DFT results

Within CCSD(T)//ωB97X-D3(BJ), the gas-phase dissociative ionization e⁻ + C2F5I → C2F5⁺ + I + 2 e⁻ (parent molecule: pentafluoroiodoethane) is found to have a 0 K thermochemical threshold energy of 11.47 eV.
the gas-phase dissociative ionization e⁻ + BO(OH) → BO⁺ + OH + 2 e⁻ was studied in r2SCAN-D4//ωB97X-D3(BJ) (remark: not checked against measurements), where its 0 K thermochemical threshold energy equals 19.20 eV.
the gas-phase dissociative ionization e⁻ + C2F5Br → CF3CFBr⁺ + F + 2 e⁻ (parent molecule: bromopentafluoroethane) was studied in r2SCAN-D4//ωB97X-D3(BJ), where its 0 K thermochemical threshold energy equals 13.65 eV.
Within PBE0-D3(BJ)//ωB97X-D3(BJ), SiHBr2⁺ formation from gas-phase SiHClBr2 (e⁻ + SiHClBr2 → SiHBr2⁺ + Cl + 2e⁻) (remark: not checked against measurements) is found to have a 0 K thermochemical threshold energy of 12.22 eV.
the gas-phase dissociative ionization e⁻ + SnCl(NH2)2 → Sn(NH2)2 + Cl⁺ + 2 e⁻ was studied in PBE0-D3(BJ)//ωB97X-D3(BJ) (remark: not checked against measurements), where its 0 K thermochemical threshold energy equals 15.15 eV.
the gas-phase dissociative ionization e⁻ + Rh(dmae)2 → Rh(dmae)⁺ + dmae + 2 e⁻ (dmae: 2-dimethylaminoethoxo) was studied in PBE0-D3(BJ)//ωB97X-D3(BJ) (remark: not checked against measurements), where its 0 K thermochemical threshold energy equals 10.81 eV.
dissociative electron attachment to gas-phase YCl2(NCO) forming NCO⁻ and YCl2 was studied in B2GP-PLYP-D3(BJ)//ωB97X-D3(BJ) (remark: not checked against measurements), where its 0 K thermochemical threshold energy equals 1.78 eV.
the gas-phase dissociative electron attachment e⁻ + SiMeF → SiMe + F⁻ was studied in B2GP-PLYP-D3(BJ)//ωB97X-D3(BJ) (remark: not checked against measurements), where its 0 K thermochemical threshold energy equals 2.91 eV.
Within CCSD(T)//ωB97X-D3(BJ), the gas-phase dissociative ionization e⁻ + AlMe2(CF3) → AlMe2⁺ + CF3 + 2 e⁻ (remark: not checked against measurements) is found to have a 0 K thermochemical threshold energy of 9.77 eV.
dissociative electron ionisation of isolated Rh(C2H4) (products: Rh, C2H4⁺, 2 e⁻) was studied in PBE0-D3(BJ)//ωB97X-D3(BJ) (remark: not checked against measurements; a ground state's spin is unsure; an atom's spin-orbit lowering may be too small), where its 0 K thermochemical threshold energy equals 12.00 eV.
the gas-phase dissociative ionization e⁻ + Hf(OMe)4(AsH3) → Hf(OMe)4⁺ + AsH3 + 2 e⁻ was studied in r2SCAN-D4//ωB97X-D3(BJ) (remark: not checked against measurements), where its 0 K thermochemical threshold energy equals 8.82 eV.
the electron-induced ion-pair dissociation of gaseous ZnCl(OAc) into the ZnCl⁻ anion and a rearranged OAc⁺ cation was studied in PBE0-D3(BJ)//ωB97X-D3(BJ) (remark: not checked against measurements), where its 0 K thermochemical threshold energy equals 9.95 eV.
Within PBE0-D3(BJ)//ωB97X-D3(BJ), the gas-phase reaction e + GeH(OH)3 → OH⁺ + GeH(OH)2 + 2e (remark: not checked against measurements) is found to have a 0 K thermochemical threshold energy of 17.29 eV.
Within B2GP-PLYP-D3(BJ)//ωB97X-D3(BJ), the gas-phase dissociative electron attachment e⁻ + ZnH(NEt2) → ZnH + NEt2⁻ (remark: not checked against measurements) is found to have a 0 K thermochemical threshold energy of 2.44 eV.
Within r2SCAN-D4//ωB97X-D3(BJ), dissociative electron attachment to gas-phase InF(NH2)2 forming NH2⁻ and InF(NH2) (remark: not checked against measurements) is found to have a 0 K thermochemical threshold energy of 2.16 eV.
Within PBE0-D3(BJ)//ωB97X-D3(BJ), the gas-phase ion-pair formation e⁻ + Nb(OMe) → Nb⁺ + OCH3⁻ + e⁻ (remark: not checked against measurements; an atom's spin-orbit lowering may be too small) is found to have a 0 K thermochemical threshold energy of 9.53 eV.
Within ωB97M-V//ωB97X-D3(BJ), the gas-phase dissociative ionization e⁻ + BMe2(NMe2) → BMe2 + NMe2⁺ + 2 e⁻ (remark: not checked against measurements; a ground state's spin is unsure; the ion is taken intact, though it has a lower isomer) is found to have a 0 K thermochemical threshold energy of 14.13 eV.
the gas-phase dissociative ionization e⁻ + LaCl2(NHMe) → LaCl(NHMe)⁺ + Cl + 2 e⁻ was studied in CCSD(T)//ωB97X-D3(BJ) (remark: not checked against measurements), where its 0 K thermochemical threshold energy equals 10.62 eV.
Within PBE0-D3(BJ)//ωB97X-D3(BJ), ion-pair dissociation of gaseous Si(CF3) into Si⁺ and CF3⁻ by electron impact (remark: not checked against measurements) is found to have a 0 K thermochemical threshold energy of 9.42 eV.
Within CCSD(T)//ωB97X-D3(BJ), the gas-phase dissociative electron attachment e⁻ + Mo(CO)2(CNMe) → Mo(CO)(CNMe)⁻ + CO (CNMe: methyl isocyanide) (remark: not checked against measurements; some of this molecule's thresholds have a large triples correction) is found to have a 0 K thermochemical threshold energy of 1.19 eV.
the gas-phase DEA channel CF3CH2OH + e⁻ → CF3⁻ + CH2OH (parent molecule: 2,2,2-trifluoroethanol) was studied in B2GP-PLYP-D3(BJ)//ωB97X-D3(BJ) (remark: not checked against measurements), where its 0 K thermochemical threshold energy equals 2.31 eV.
Within ωB97M-V//ωB97X-D3(BJ), the gas-phase dissociative ionization e⁻ + InMe2(NMe3) → InMe2⁺ + NMe3 + 2 e⁻ (remark: not checked against measurements) is found to have a 0 K thermochemical threshold energy of 6.50 eV.
Within r2SCAN-D4//ωB97X-D3(BJ), the gas-phase dissociative electron attachment e⁻ + Ru(CO)4(CNMe) → Ru(CO)4⁻ + CNMe (CNMe: methyl isocyanide) (remark: not checked against measurements) is found to have a 0 K thermochemical threshold energy of -0.38 eV.
MoFCl⁻ formation by electron attachment to gas-phase MoF2Cl with loss of a neutral fluorine atom was studied in ωB97M-V//ωB97X-D3(BJ) (remark: not checked against measurements), where its 0 K thermochemical threshold energy equals 3.49 eV.
AlH⁻ formation by electron attachment to gas-phase Al(O)H with loss of a neutral oxygen atom was studied in r2SCAN-D4//ωB97X-D3(BJ) (remark: not checked against measurements), where its 0 K thermochemical threshold energy equals 5.00 eV.
Within ωB97M-V//ωB97X-D3(BJ), the gas-phase dissociative electron attachment e⁻ + CF3COMe → CF3⁻ + CH3CO (parent molecule: 1,1,1-trifluoroacetone) (remark: not checked against measurements) is found to have a 0 K thermochemical threshold energy of 1.81 eV.
the gas-phase dissociative electron attachment e⁻ + SiF2(OtBu) → SiF2 + OtBu⁻ was studied in B2GP-PLYP-D3(BJ)//ωB97X-D3(BJ) (remark: not checked against measurements), where its 0 K thermochemical threshold energy equals 1.22 eV.
the gas-phase ion-pair formation e⁻ + RuO4 → RuO3⁺ + O⁻ + e⁻ was studied in r2SCAN-D4//ωB97X-D3(BJ) (remark: not checked against measurements; the double hybrid and the other functionals disagree), where its 0 K thermochemical threshold energy equals 13.65 eV.
Within ωB97M-V//ωB97X-D3(BJ), the gas-phase dissociative electron attachment e⁻ + BMe2(NMe2) → BMe(NMe2)⁻ + CH3 (remark: not checked against measurements) is found to have a 0 K thermochemical threshold energy of 4.49 eV.
the gas-phase ion-pair dissociation e⁻ + AsO2I → AsO2⁻ + I⁺ + e⁻ was studied in PBE0-D3(BJ)//ωB97X-D3(BJ) (remark: not checked against measurements), where its 0 K thermochemical threshold energy equals 8.58 eV.
the gas-phase dissociative electron attachment e⁻ + Mo(SiMe3)F5 → MoF5⁻ + SiMe3 was studied in r2SCAN-D4//ωB97X-D3(BJ) (remark: not checked against measurements; the neutral has a lower form), where its 0 K thermochemical threshold energy equals -1.36 eV.
Within ωB97M-V//ωB97X-D3(BJ), the gas-phase ion-pair dissociation e⁻ + AsOI → AsI⁺ + O⁻ + e⁻ (remark: not checked against measurements) is found to have a 0 K thermochemical threshold energy of 11.87 eV.